| Formula | Symmetry | System | Method | Remark | Result |
|---|---|---|---|---|---|
| CdCu$_2$GeS$_3$Se | Cm | electron transport | r2SCAN + SOC | The undoped crystal's own electrons and holes change the coefficient by 10 μV/K or more up to 10¹⁸ per cm³ at 900 K, and the second set's often at heavier doping and lower temperature too. Those values hang on the gap, and on giving electrons and holes the same relaxation time. r2SCAN usually makes a gap too narrow. HSE06 gives these bands a gap of 1.40 eV | thermoelectric power at 300 K and a carrier density of 1e+18 cm⁻³ -231 μV/K; thermoelectric power at 300 K and a carrier density of 1e+19 cm⁻³ -84 μV/K; thermoelectric power at 300 K and a carrier density of 1e+20 cm⁻³ -29 μV/K |
| half-Heusler AuErSn | F$\bar{4}$3m | p-type carriers | HSE06 | - | thermoelectric power at 300 K and a carrier density of 1e+18 cm⁻³ 248 μV/K; thermoelectric power at 300 K and a carrier density of 1e+19 cm⁻³ 290 μV/K; thermoelectric power at 300 K and a carrier density of 1e+20 cm⁻³ 117 μV/K; thermoelectric power at 300 K and a carrier density of 1e+21 cm⁻³ 28 μV/K |
| CaCuSSe$_2$Y | Cmcm | electron transport | HSE06 + SOC | - | thermoelectric power at 300 K and a carrier density of 1e+18 cm⁻³ -437 μV/K; thermoelectric power at 300 K and a carrier density of 1e+19 cm⁻³ -244 μV/K; thermoelectric power at 300 K and a carrier density of 1e+20 cm⁻³ -87 μV/K |
| GeIrP | Pmn2$_1$ | p-type carriers | HSE06 + SOC | - | thermoelectric power at 300 K and a carrier density of 1e+18 cm⁻³ 333 μV/K; thermoelectric power at 300 K and a carrier density of 1e+19 cm⁻³ 167 μV/K; thermoelectric power at 300 K and a carrier density of 1e+20 cm⁻³ 102 μV/K; thermoelectric power at 300 K and a carrier density of 1e+21 cm⁻³ 66 μV/K |
| lanthanum metaphosphate | C222$_1$ | p-type carriers | HSE06 + SOC | - | thermoelectric power at 300 K and a carrier density of 1e+18 cm⁻³ 726 μV/K; thermoelectric power at 300 K and a carrier density of 1e+19 cm⁻³ 527 μV/K; thermoelectric power at 300 K and a carrier density of 1e+20 cm⁻³ 329 μV/K; thermoelectric power at 300 K and a carrier density of 1e+21 cm⁻³ 132 μV/K |
| high-pressure clinoenstatite (magnesium metasilicate) | C2/c | electron transport | HSE06 + SOC | - | thermoelectric power at 300 K and a carrier density of 1e+18 cm⁻³ -381 μV/K; thermoelectric power at 300 K and a carrier density of 1e+19 cm⁻³ -193 μV/K; thermoelectric power at 300 K and a carrier density of 1e+20 cm⁻³ -58 μV/K |
| aluminum fluoride | Cmcm | p-type carriers | HSE06 + SOC | - | thermoelectric power at 300 K and a carrier density of 1e+18 cm⁻³ 728 μV/K; thermoelectric power at 300 K and a carrier density of 1e+19 cm⁻³ 530 μV/K; thermoelectric power at 300 K and a carrier density of 1e+20 cm⁻³ 336 μV/K; thermoelectric power at 300 K and a carrier density of 1e+21 cm⁻³ 162 μV/K |
| Cd$_3$O$_4$Zn | Cmmm | electron transport | r2SCAN + SOC | The undoped crystal's own electrons and holes change the coefficient by 10 μV/K or more up to 10¹⁸ per cm³ at 300 K, up to 10¹⁹ at 600 K and up to 10¹⁹ at 900 K, and the second set's often at heavier doping and lower temperature too. Those values hang on the gap, and on giving electrons and holes the same relaxation time. r2SCAN usually makes a gap too narrow. HSE06 gives these bands a gap of 0.92 eV | thermoelectric power at 300 K and a carrier density of 1e+18 cm⁻³ -140 μV/K; thermoelectric power at 300 K and a carrier density of 1e+19 cm⁻³ -103 μV/K; thermoelectric power at 300 K and a carrier density of 1e+20 cm⁻³ -27 μV/K |
| BaN$_2$V | Cmce | p-type carriers | r2SCAN + SOC | The undoped crystal's own electrons and holes change the coefficient by 10 μV/K or more up to 10¹⁸ per cm³ at 300 K, up to 10²⁰ at 600 K and up to 10²¹ at 900 K, and the second set's often at heavier doping and lower temperature too. Those values, of which some even have their sign reversed, hang on the gap, and on giving electrons and holes the same relaxation time. r2SCAN usually makes a gap too narrow | thermoelectric power at 300 K and a carrier density of 1e+18 cm⁻³ 478 μV/K; thermoelectric power at 300 K and a carrier density of 1e+19 cm⁻³ 354 μV/K; thermoelectric power at 300 K and a carrier density of 1e+20 cm⁻³ 174 μV/K; thermoelectric power at 300 K and a carrier density of 1e+21 cm⁻³ 62 μV/K |
| Ba$_4$Bi$_2$O$_9$ | P$\bar{1}$ | electron transport | HSE06 + SOC | - | thermoelectric power at 300 K and a carrier density of 1e+18 cm⁻³ -464 μV/K; thermoelectric power at 300 K and a carrier density of 1e+19 cm⁻³ -270 μV/K; thermoelectric power at 300 K and a carrier density of 1e+20 cm⁻³ -108 μV/K; thermoelectric power at 300 K and a carrier density of 1e+21 cm⁻³ -24 μV/K |
| AlSiP | P3m1 | holes | HSE06 + SOC | - | thermoelectric power at 300 K and a carrier density of 1e+18 cm⁻³ 514 μV/K; thermoelectric power at 300 K and a carrier density of 1e+19 cm⁻³ 321 μV/K; thermoelectric power at 300 K and a carrier density of 1e+20 cm⁻³ 149 μV/K; thermoelectric power at 300 K and a carrier density of 1e+21 cm⁻³ 45 μV/K |
| As$_2$GaK$_2$Na | Ibam | p-type carriers | HSE06 + SOC | - | thermoelectric power at 300 K and a carrier density of 1e+18 cm⁻³ 557 μV/K; thermoelectric power at 300 K and a carrier density of 1e+19 cm⁻³ 360 μV/K; thermoelectric power at 300 K and a carrier density of 1e+20 cm⁻³ 176 μV/K; thermoelectric power at 300 K and a carrier density of 1e+21 cm⁻³ 72 μV/K |
| Ag$_3$O$_8$P$_2$Rh | C2/m | p-type carriers | HSE06 + SOC | - | thermoelectric power at 300 K and a carrier density of 1e+18 cm⁻³ 658 μV/K; thermoelectric power at 300 K and a carrier density of 1e+19 cm⁻³ 460 μV/K; thermoelectric power at 300 K and a carrier density of 1e+20 cm⁻³ 265 μV/K; thermoelectric power at 300 K and a carrier density of 1e+21 cm⁻³ 102 μV/K |
| Ba$_2$MgO$_6$Se | Fm$\bar{3}$m | p-type carriers | HSE06 + SOC | - | thermoelectric power at 300 K and a carrier density of 1e+18 cm⁻³ 744 μV/K; thermoelectric power at 300 K and a carrier density of 1e+19 cm⁻³ 546 μV/K; thermoelectric power at 300 K and a carrier density of 1e+20 cm⁻³ 350 μV/K; thermoelectric power at 300 K and a carrier density of 1e+21 cm⁻³ 165 μV/K |
| chalcopyrite InAlAs2 | I-42d | holes | r2SCAN + SOC | - | thermoelectric power at 300 K and a carrier density of 1e+18 cm⁻³ 472 μV/K; thermoelectric power at 300 K and a carrier density of 1e+19 cm⁻³ 280 μV/K; thermoelectric power at 300 K and a carrier density of 1e+20 cm⁻³ 121 μV/K; thermoelectric power at 300 K and a carrier density of 1e+21 cm⁻³ 48 μV/K |
| Ca$_4$SrTe$_5$ | I4/mmm | electron transport | HSE06 + SOC | - | thermoelectric power at 300 K and a carrier density of 1e+18 cm⁻³ -477 μV/K; thermoelectric power at 300 K and a carrier density of 1e+19 cm⁻³ -283 μV/K; thermoelectric power at 300 K and a carrier density of 1e+20 cm⁻³ -108 μV/K; thermoelectric power at 300 K and a carrier density of 1e+21 cm⁻³ -28 μV/K |